Simulation summary

* ditantalum boride (space group I4/mcm, tetragonal), (001) biaxial strain, ε = +1.5%: PBEsol optical reflectance for 589 nm light 48.63 %, n(589 nm) 3.734, extinction coefficient at 589 nm 2.581, n(193 nm) 2.484, extinction coefficient at 193 nm 2.108
* Au5BaZn (space group I-4m2, tetragonal): r2SCAN optical reflectance for 589 nm light 64.09 %, n(589 nm) 2.495, extinction coefficient at 589 nm 3.947, extinction coefficient at 193 nm 1.483
* tantalum diarsenide (space group C2/m, monoclinic), applied [010]–[001] shear of +0.75%: AK13 optical reflectance for 589 nm light 47.60 %, n(589 nm) 4.700, extinction coefficient at 589 nm 1.840, n(193 nm) 1.702, extinction coefficient at 193 nm 2.761
* MoW2Al6 (space group C222): r2SCAN optical reflectance for 589 nm light 48.52 %, n(589 nm) 2.311, n(193 nm) 2.277, extinction coefficient at 193 nm 3.093
* B2 cadmium telluride: PBEsol optical reflectance for 589 nm light 63.31 %, n(589 nm) 1.806, extinction coefficient at 589 nm 3.438, n(193 nm) 0.871, extinction coefficient at 193 nm 2.278 [expt.: CdTe (F-43m): refractive index 2.6 (at 10000 nm)]
* GaSnY (space group P6/mmm, hexagonal): PBEsol optical reflectance for 589 nm light 66.33 %, n(589 nm) 3.158, extinction coefficient at 589 nm 4.498, n(193 nm) 0.497, extinction coefficient at 193 nm 2.233